Computed values

With hybrid DFT (HSE06), we obtain for neutral O at an interstitial site (Oᵢ) in Sc₂Co₃Pt (space group R-3m) (pure-element reservoirs, 24-atom supercell) (remark: doubtful: it includes the strain energy of another functional's geometry) a formation energy of -1.39 eV.

With SevenNet-l3i5 (machine-learned potential), we obtain for a neutral Al interstitial in La2Pt4AlSi3 (space group C222) (30-atom cell, from the pure elements) a formation energy of 1.70 eV.

With MACE-MPA-0 (machine-learned potential), we obtain for a neutral missing Au atom (VAu) (next to 2 Au, 6 Ni and 4 Sn) in Ni₃Au₂CuSn₂ (space group Pm) (pure-element reservoirs, 32-atom supercell) a formation energy of 0.20 eV.

Calculations on a neutral Ga vacancy (next to 3 N) in Ga3N2As (space group P63mc) (48-atom cell, from the pure elements) with optB86b-vdW (remark: doubtful: it includes the strain energy of another functional's geometry) yield a formation energy of 1.09 eV.

Calculations on a neutral In-on-Y antisite in Y2Cu3InGa4 (space group P-4m2) (30-atom cell, from the pure elements) with hybrid DFT (HSE06) (remark: doubtful: it includes the strain energy of another functional's geometry) yield a formation energy of 3.36 eV.

Calculations on a neutral missing Zn atom (VZn) in Cd₃ZnSTe₃ (space group Amm2) (pure-element reservoirs, 32-atom supercell) with PET-MAD-S 1.6+D3(BJ) (machine-learned potential) yield a formation energy of 1.62 eV.

With DFT (PBEsol), we obtain for a neutral Pt vacancy (site 2 of 3) in Pt5AgZn6 (space group Cmmm) (36-atom cell, from the pure elements) a formation energy of 1.59 eV.

With DFT (PBEsol), we obtain for a neutral missing Cd atom (VCd) (site 2 of 6) in ordered Cd₀.₇₅Zn₀.₂₅S (space group Pm) (pure-element reservoirs, 32-atom supercell) (remark: doubtful) a formation energy of 3.89 eV.

Calculations on a neutral Si vacancy (site 1 of 2) in TaSi3C4 (space group Amm2) (32-atom cell, from the pure elements) with r2SCAN+SOC (remark: doubtful: it includes the strain energy of another functional's geometry) yield a formation energy of 2.41 eV.

Calculations on a neutral As-on-Te antisite defect (AsTe) (site 2 of 2) in TlAsTe₂ (space group R3m) (pure-element reservoirs, 28-atom supercell) with PET-OMAD-S (machine-learned potential) yield a formation energy of 0.54 eV.

With rVV10, we obtain for a neutral missing Cr atom (VCr) in chromium selenide bromide (CrSeBr) (space group P3m1) (pure-element reservoirs, 27-atom supercell) a formation energy of 2.04 eV.

Calculations on a neutral P-on-N antisite defect (PN) (site 2 of 2) in Ga₄N₃P (space group I-42m) (pure-element reservoirs, 32-atom supercell) with SevenNet-0 (machine-learned potential) yield a formation energy of 1.05 eV.

Calculations on a neutral In-on-P antisite defect (InP) (site 2 of 3) in ordered InP₀.₅As₀.₅ (space group Pm) (pure-element reservoirs, 24-atom supercell) with DFT (r2SCAN) (remark: doubtful) yield a formation energy of 2.27 eV.

With r2SCAN+SOC, we obtain for a neutral missing Hf atom (VHf) in Hf₄N₅ (space group I4/m) (supercell of 36 atoms, under nitrogen-rich conditions) (remark: doubtful: it includes the strain energy of another functional's geometry) a formation energy of -0.29 eV.

With hybrid DFT (HSE06), we obtain for a neutral Sb-on-Rh antisite (site 2 of 2) in Rh2Sb (space group Pnma) (24-atom cell, Rh-rich) (remark: doubtful: it includes the strain energy of another functional's geometry) a formation energy of 4.29 eV.

With PET-OMat-S (machine-learned potential), we obtain for a neutral missing In atom (VIn) in In₂STe₂ (space group Cm) (pure-element reservoirs, 35-atom supercell) (remark: doubtful: the cell, or its vacuum, may be too small for this result) a formation energy of 2.54 eV.

Calculations on a neutral Ga vacancy (site 6 of 6) in Ga6AlPAs6 (space group R3m) (42-atom cell, from the pure elements) with hybrid DFT (HSE06) (remark: doubtful: it includes the strain energy of another functional's geometry) yield a formation energy of 4.24 eV.

Calculations on a neutral Ta-on-Ru antisite in Ta3Ru (space group Fm-3m) (32-atom cell, Ru-rich) with hybrid DFT (HSE06) (remark: doubtful: it includes the strain energy of another functional's geometry) yield a formation energy of 0.90 eV.

With SOGGA11, we obtain for a neutral Co-on-Sn antisite defect (CoSn) in Fe₂CoSnN (space group P4/mmm) (pure-element reservoirs, 30-atom supercell) (remark: doubtful: it includes the strain energy of another functional's geometry) a formation energy of -0.30 eV.

Calculations on a neutral Si vacancy (site 2 of 7) in Sn4Ge5Si7 (space group P3m1) (48-atom cell, from the pure elements) with r2SCAN+rVV10 (remark: doubtful) yield a formation energy of 1.09 eV.

Calculations on a neutral Ge vacancy in ZrWGe (space group Pnma) (24-atom cell, from the pure elements) with DFT (LDA) (remark: doubtful: it includes the strain energy of another functional's geometry) yield a formation energy of 4.09 eV.

Calculations on a neutral missing Pb atom (VPb) (next to 2 Se and 4 Te) in Pb₇S₂Se₂Te₃ (space group P-1) (pure-element reservoirs, 28-atom supercell) with PET-OMat-S (machine-learned potential) yield a formation energy of 1.66 eV.

With SOGGA, we obtain for a neutral O interstitial in Ti3RuPd4 (space group P4/mmm) (32-atom cell, from the pure elements) (remark: doubtful: it includes the strain energy of another functional's geometry) a formation energy of -2.26 eV.

With DFT (r2SCAN), we obtain for a neutral missing Be atom (VBe) in BeCdSe₂ (space group P-4m2) (pure-element reservoirs, 32-atom supercell) a formation energy of 3.50 eV.

Calculations on a neutral Pd-on-Y antisite defect (PdY) in Y₂Pd₆B (space group Fm-3m) (pure-element reservoirs, 36-atom supercell) with optB86b-vdW (remark: doubtful: it includes the strain energy of another functional's geometry) yield a formation energy of 2.33 eV.

Calculations on a neutral missing Sr atom (VSr) in SrZrPd₂ (space group P4/mmm) (pure-element reservoirs, 32-atom supercell) with hybrid DFT (HSE06) (remark: doubtful: it includes the strain energy of another functional's geometry) yield a formation energy of 0.68 eV.

Calculations on neutral H at an interstitial site (Hᵢ) in K₂RuF₂Cl₄ (space group C2/m) (pure-element reservoirs, 36-atom supercell) with DFT (PBEsol) yield a formation energy of 2.22 eV.

Calculations on a neutral Sb-on-P antisite defect (SbP) in B₄PAsSb₂ (space group I-42m) (pure-element reservoirs, 40-atom supercell) with DFT (LDA) yield a formation energy of 1.50 eV.

Calculations on a neutral Se-on-Ga antisite defect (SeGa) in digallium triselenide (Ga₂Se₃) (space group I4₁md) (supercell of 40 atoms, under gallium-rich conditions) with DFT (r2SCAN) yield a formation energy of 4.53 eV.

With DFT (PBEsol), we obtain for a neutral missing Ca atom (VCa) in CaAuAs (space group P31m) (pure-element reservoirs, 27-atom supercell) a formation energy of 3.31 eV.

With DFT (LDA), we obtain for a neutral Nb-on-In antisite defect (Nb_In) in NbV₄In (space group F-43m) (pure-element reservoirs, 24-atom supercell) (remark: doubtful: it includes the strain energy of another functional's geometry) a formation energy of -0.52 eV.

Calculations on a neutral Cd vacancy in CdHgZn2Se4 (space group Pmm2) (32-atom cell, from the pure elements) with DFT (LDA) (remark: doubtful: it includes the strain energy of another functional's geometry) yield a formation energy of 3.19 eV.